Compound & System & Theory & Remark & Result \\
\hline
the gas-phase dissociative electron attachment e⁻ + Ni(EtCp)2 → Ni(EtCp) + EtCp⁻ & - & r²SCAN-D4//ωB97X-D3(BJ) & not checked against measurements & minimum energy thermochemically required for the reaction at 0 K 2.24 eV \\
an isolated pair of neutral H and F atoms & lowest electronic state found, the interaction energy over the bare nuclei's repulsion & scalar-relativistic r²SCAN & not checked against measurements & Coulomb screening function at an internuclear distance of 0.6 Å 0.00761; Coulomb screening function at an internuclear distance of 0.7 Å -0.0181; Coulomb screening function at an internuclear distance of 0.8 Å -0.0333 \\